Computed values

an antiparallel bilayer of MgBr2 on ZrSe2 in AbC AcB stacking, sites lettered from the bottom, anions in capitals, strained to a common lattice / optB86b-vdW (remark: not checked against measurements) / Δφ (electrostatic potential in vacuum, above minus below): 146.4 mV / ω_shear (rigid layers): 15.4 cm^-1 / rigid-layer compressional mode frequency: 31.6 cm^-1